First-principles data

crystal	symmetry	theory	remark	lowest Γ-point phonon frequency excluding acoustic modes (imaginary reported as negative) [cm-1]
Ta5Sb	P2/m	SevenNet-l3i5 (machine-learned potential)	doubtful: it relaxed to a cell whose proportions differ from the given one's by over 8%	39.40